DFT results

compound, symmetry, system, theory, result
rhombohedral SSeSn, R3m, -, PBE+D3(BJ), DOS within ~0.2 eV of E_F 0.322 states/eV per atom; average electron speed at the Fermi level 5.571 10⁵ m/s
B20 NiSi, P213, +3.6% uniaxial strain along [111], DFT (PBEsol), DOS within ~0.2 eV of E_F 0.360 states/eV per atom; E_strain 8.358 meV per atom; longitudinal stress in uniaxial tension (+) or compression (−) 6.553 GPa